DFT results

Formula & Symmetry & Method & Elastic modulus C33 [GPa] & Elastic modulus C44 [GPa] & Poisson's ratio (Hill) & Longitudinal sound velocity v_l (polycrystalline) [km s⁻¹] & Shear sound speed (polycrystalline) [km s⁻¹] & Debye temperature derived from elastic moduli [K] \\
\hline
MgZnSSe & P3m1 & LDA & 120.2 & 17.79 & 0.343 & 4.969 & 2.427 & 291.3 \\
2H delafossite CuInO2 & - & PBEsol & 337.6 & 17.17 & 0.376 & 5.364 & 2.394 & 336.2 \\